First-principles data

compound, space group, theory, result
NiCr2ZrO6, P-1, r²SCAN+U, net spin moment 0.00 μB/atom
TiGeRuO6, Cmm2, r2SCAN, net spin moment 0.00 μB/atom
Hf2Si3Bi2, P2_1/m, r²SCAN+rVV10, formation energy per atom -0.40 eV/atom
TaNbGe2As6, C2/m, r²SCAN+rVV10, DOS(EF) 0.04 per eV per atom
Mo2RhB2, Immm, r2SCAN, volume 11.1 A^3/atom
Rh(CO2)(CO3), R32, r²SCAN+rVV10, formation energy per atom -1.17 eV/atom
Ga8As7N, F-43m, G₀W₀@HSE06 with spin-orbit coupling, "E_inv (G0W0, negative for inverted bands) -0.62 eV; G₀W₀ margin of the topological class 0.34 eV; lasting inversion energy E_inv at the G_0W_0 level -0.34 eV"
Ba7Ti6Si(BO3)14, R-3c, r²SCAN+rVV10, formation energy per atom -3.07 eV/atom